Calculated properties

According to r²SCAN, orthorhombic Y3NS3 (Pnma) (600 K) has a lattice thermal conductivity of 1.7 W/(m K), an isotopically pure lattice thermal conductivity of 1.7 W/(m K), a lattice thermal conductivity in 100 nm grains of 1.5 W/(m K), a lattice thermal diffusivity of 0.90 mm²/s, an isochoric heat capacity of 1.91 MJ/(m³ K) and a heat capacity weighted anharmonic linewidth percent of frequency of 3.3.